{"formula": "Zr transport along the coincidence interface of Ir(111) with SiO2(0001) (α-quartz, O-terminated)", "case": "surface cell ratio 13:4, misorientation 13.9°, ε1 = -0.4% and ε2 = -0.4% in SiO2", "xc": "r2SCAN meta-GGA", "remark": "this method missed its lab check; an idealized interface; metastable, as the host can rebuild around the defect; the defect probably lies lower away from the interface; may depend on the cell's width", "Em^[-101] (Zr interstitial/interstitialcy) [eV]": 1.69, "Em^[1-21] (Zr interstitial/interstitialcy) [eV]": 1.69}